First-principles data

[r²SCAN ΔSCF on r²SCAN+rVV10 geometries] silanol-terminated SiO₂ (α-cristobalite, (101) face) with 4.9 single ≡Si–OH sites per nm², C atom (in a molecule with no bond to the surface; bonded to H, 2 C and Hf; one of 8 alike) of intact adsorbed Hf(MeCp)2Me(OMe), adsorbed at a surface density of 0.61 × 10¹⁴ per cm² (remark: its lab check passed, but had no case like this): C 1s binding energy (referenced to the vacuum level of the adsorbate-free surface, calibrated to one measured line) = 289.99 eV